1. C17Fe5PtO16 (space group P-1): HSE06+D3 theoretical band-gap energy 2.6 eV